When the surface reaction HCOOH(ads) → HCO(ads) + OH(ads) on (CH$_3$)$_3$CN-covered Mo(321) (3.0 (CH$_3$)$_3$CN per nm²) (1.67 nm² of surface per periodic cell) is calculated with harmonic transition-state theory on optB88-vdW//rev-vdW-DF2 (remark: the same calculation in rev-vdW-DF2 missed its lab check on clean surfaces' barriers; the layer has a lower arrangement that the search missed; counts from the reactant's rearranged layer; the top may be too high, as its layer is in a higher form than the reactant's; the search may have missed a lower arrangement of the layer; any barrier to entering the layer is left out), the log10(reaction probability per collision from the gas) at 300 °C, site blocking by the layer ignored is 0.0.
When the reaction Ru(Me-amd)2(CO)2* → Ru(CH3NC(CH2)NCH3)(Me-amd)(CO)2* + H* on Ru(10-11) (Me-amd: N,N'-dimethylacetamidinate) is calculated with harmonic transition-state theory on RPBE//rev-vdW-DF2, the log10 of the reaction probability per incident gas molecule at 300 °C is -2.3.
We ran harmonic transition-state theory on RPBE//rev-vdW-DF2 on the reaction Ir(CH2CHCH2)(CO)3* → Ir(CH2CHCH2)(CO)2* + CO* on Ir(111) precovered with 5.6 CO per nm² (1.61 nm² cell) (remark: the barrier may be far too high, as the path may not begin at the reactant's lowest pose; may be too fast, as any rise to the separated fragments isn't counted) and found that its log10(reaction probability per collision from the gas) at 300 °C, site blocking by the layer ignored is -12.8.
When the reaction Rh(acac)3* → Rh(acac)2* + acac* on Rh(111) precovered with 11.4 Al per nm² (1.57 nm² cell, acac: acetylacetonate) is calculated with harmonic transition-state theory on RPBE//rev-vdW-DF2 (remark: the layer has a lower arrangement that the search missed; the barrier may be far too high, as the path may not begin at the reactant's lowest pose; the search may have missed a lower arrangement of the layer; the path may rise further; only an estimate, as no saddle converged; may be too fast, as any rise to the separated fragments isn't counted; further bonds break past the saddle), the log10 of the reaction probability per incident gas molecule at 300 °C is -13.2.